First-principles data

With HSE06-D3(BJ)//r2SCAN+rVV10, we obtain for the etch step (*O)3Si(NH2) + HCl(g) → (*O)3SiCl + NH3(g) (HCl replacing NH2) on α-cristobalite SiO$_{2}$(101) surface with 4.9 NH$_{2}$ groups per nm² (periodic slab with a lateral area of 1.63 nm²) (remark: not checked against measurements; the surface is metastable, as it has a lower form) a ΣE(isolated products) − ΣE(isolated reactants) of -0.26 eV, a rxn energy (sep. reactants → sep. products, best site found) of -0.34 eV, a reaction energy from separated reactants to adsorbed products of -0.59 eV and an E$_{des}$ of the gaseous product of 0.33 eV.

Calculations on the dissociation of adsorbed HN(CH$_{3}$)$_{2}$ into adsorbed N(CH$_{3}$)$_{2}$ and H on Mo/Si-terminated tetragonal MoSi$_{2}$(110) with optB88-vdW//rev-vdW-DF2 (remark: not checked against measurements) yield a reaction energy E$_{rxn}$, non-interacting separate adsorbates of 0.30 eV.

Calculations on the loss of one H atom from adsorbed CHCHCCH(O)CH$_{2}$CH$_{2}$CC to the Ir(100) surface, leaving CCHCCH(O)CH$_{2}$CH$_{2}$CC* and H* with r2SCAN+rVV10//rev-vdW-DF2 (remark: not checked against measurements) yield a reaction energy E$_{rxn}$, non-interacting separate adsorbates of 0.21 eV.

With optB88-vdW//rev-vdW-DF2, we obtain for the reaction HCOOH* → HCOO* + H* on Mo(110) precovered with 7.1 CO per nm² (1.12 nm² cell) (remark: not checked against measurements) a reaction energy E$_{rxn}$, non-interacting separate adsorbates of -0.89 eV.

Calculations on the reaction Al(N(CH3)2)(acac)* → Al(acac)* + N(CH3)2* on Al/Cu-terminated η2-CuAl(001) (axes b < c < a) (acac: acetylacetonate) with optB88-vdW//rev-vdW-DF2 (remark: this method puts whole depositions too far uphill) yield a reaction energy E$_{rxn}$, non-interacting separate adsorbates of 0.48 eV.

Calculations on the reaction F* + H* → HF(g) (recombinative desorption) at an adatom and the nearest rest atom (Si-F and Ge-H) on otherwise clean Si(111)-(2×2) with adatoms (1.54 nm² slab cell) with r2SCAN+rVV10 (remark: not checked against measurements) yield a reaction energy to the separated products of 2.51 eV, a ΔE(ads. products), pre-desorption reaction energy of 2.16 eV and an energy required to desorb the gaseous product of 0.35 eV.

Calculations on the reaction Cl* + H* → HCl(g) (recombinative desorption) at two bonded surface atoms (Ga-Cl and As-H) on GaAs(111)A-2×2, otherwise clean (1.66 nm² slab cell) with rev-vdW-DF2//r2SCAN+rVV10 (remark: not checked against measurements) yield a reaction energy to the separated products of 0.85 eV, a ΔE(ads. products), pre-desorption reaction energy of 0.63 eV and an energy required to desorb the gaseous product of 0.22 eV.

With optB88-vdW//rev-vdW-DF2, we obtain for the reaction Ni(dmap)2* → Ni(dmap)* + dmap* on Ni/Si-terminated NiSi(111) (dmap: 1-dimethylamino-2-propoxide) (remark: this method puts whole depositions too far uphill) a reaction energy E$_{rxn}$, non-interacting separate adsorbates of -1.07 eV.